When H_i in a-In-Ga-Zn-O (In:Ga:Zn = 2:1:1) (charge state -1, present as –OH, cation shell of O: Ga (1.92 Å), Zn (2.03 Å), In (2.35 Å), second O neighbor of H at 2.05 Å) is calculated with r2SCAN (remark: a learned potential made the glass; this method's wavenumbers just missed their lab check), the O-H stretching mode frequency (harmonic) is 3536 1/cm, the d(O–H) is 0.975 Å and the Bader charge of the hydrogen atom is 0.60 e. When H_i in a-In-Ga-Zn-O (In:Ga:Zn = 5:1:6) (-1 charge, hydroxyl H on an O linked to Zn at 2.02, 2.04 Å and In at 2.42 Å, next O at 1.87 Å from H) is calculated with r2SCAN (remark: a learned potential made the glass; this method's wavenumbers just missed their lab check), the O-H stretching mode frequency (harmonic) is 3409 1/cm, the d(O–H) is 0.981 Å and the Bader charge of the hydrogen atom is 0.59 e.